{"compound": "HfZrO4", "space_group": "Pc", "system": "nearest-neighbor F(O)–Al(Hf) pair, polar orthorhombic phase, Hf and Zr in alternate (001) planes, charge -1, spin 1/2, on the O site with 2 Hf and 1 Zr at a mean 2.11 Å, about C1 symmetry, nucleus: Hf with 7 O at 2.06 to 2.33 Å, 3.26 Å from the atom with the most spin", "method": "HSE06", "remark": "hardly checked against measurements for such a metal; the isotropic part lacks core polarization", "principal component of A(¹⁷⁷Hf) with the smallest absolute value [MHz]": -5.71, "intermediate-magnitude principal value of the ¹⁷⁷Hf hyperfine tensor [MHz]": -10.9, "principal component of A(¹⁷⁷Hf) with the largest absolute value [MHz]": -12.9}
{"compound": "hafnon (HfSiO4)", "system": "nearest-neighbor v(O)–Si(Hf) pair, charge +1, spin 1/2, about Cs symmetry, nucleus: Hf with 8 O at 2.10 to 2.28 Å, 3.65 Å from the atom with the most spin", "method": "HSE06", "remark": "this charge is never the stable one; the isotropic part lacks core polarization", "principal component of A(¹⁷⁷Hf) with the smallest absolute value [MHz]": 27.7, "intermediate-magnitude principal value of the ¹⁷⁷Hf hyperfine tensor [MHz]": 27.8, "principal component of A(¹⁷⁷Hf) with the largest absolute value [MHz]": 34.5}
{"compound": "o-HfO2", "space_group": "Pca2_1", "system": "nearest-neighbor Ti(Hf)–Al(Hf) pair, charge 0, spin 1/2, about C1 symmetry, nucleus: Hf with 7 O at 2.06 to 2.32 Å, 3.54 Å from the atom with the most spin", "method": "HSE06", "remark": "a lower, rearranged state exists; the electron may be partly the host's own; the isotropic part lacks core polarization", "principal component of A(¹⁷⁷Hf) with the smallest absolute value [MHz]": -3.86, "intermediate-magnitude principal value of the ¹⁷⁷Hf hyperfine tensor [MHz]": -4.66, "principal component of A(¹⁷⁷Hf) with the largest absolute value [MHz]": -4.75}
{"compound": "cubic Y2O3", "space_group": "Ia-3", "system": "nearest-neighbor O(i)–Hf(Y) pair, charge 0, spin 1/2, on the Y site with 6 O at a mean 2.28 Å, about C1 symmetry, nucleus: Hf with 7 O at 2.11 to 2.23 Å, part of the defect, 2.11 Å from the atom with the most spin", "method": "HSE06", "remark": "this charge is never the stable one; the isotropic part lacks core polarization", "principal component of A(¹⁷⁷Hf) with the smallest absolute value [MHz]": -24.7, "intermediate-magnitude principal value of the ¹⁷⁷Hf hyperfine tensor [MHz]": -25.3, "principal component of A(¹⁷⁷Hf) with the largest absolute value [MHz]": -27.5}
{"compound": "bixbyite In2O3", "space_group": "Ia-3", "system": "Hf on In's site next to interstitial F, charge +1, spin 1/2, on the In site with 6 O at a mean 2.19 Å, about C1 symmetry, nucleus: Hf with 1 F at 2.07 Å and 6 O at 2.07 to 2.17 Å, part of the defect, 2.12 Å from the atom with the most spin", "method": "HSE06", "remark": "a lower, rearranged state exists; the isotropic part lacks core polarization", "principal component of A(¹⁷⁷Hf) with the smallest absolute value [MHz]": -14.5, "intermediate-magnitude principal value of the ¹⁷⁷Hf hyperfine tensor [MHz]": -15.9, "principal component of A(¹⁷⁷Hf) with the largest absolute value [MHz]": -16.0}
{"compound": "C", "space_group": "Fd-3m", "system": "point defect Hf(C), charge +1, spin 1/2, about Cs symmetry, nucleus: Hf with 12 C at 1.89 to 2.66 Å, part of the defect, 1.89 Å from the atom with the most spin", "method": "HSE06", "remark": "hardly checked against measurements for such a metal; the orbital term is left out, and may be large; the isotropic part lacks core polarization", "principal component of A(¹⁷⁷Hf) with the smallest absolute value [MHz]": 18.1, "intermediate-magnitude principal value of the ¹⁷⁷Hf hyperfine tensor [MHz]": -69.6, "principal component of A(¹⁷⁷Hf) with the largest absolute value [MHz]": -88.0}